{"formula": "RaCO3", "sg": "P63mc, hexagonal", "xc": "r2SCAN", "density [g/cm³]": 5.79, "energy above competing phases [meV/atom]": 13, "cohesive energy [eV/atom]": 5.89}
{"formula": "Na3AgO2", "sg": "Ibam, orthorhombic", "xc": "r2SCAN", "density [g/cm³]": 4.03, "energy above competing phases [meV/atom]": -32}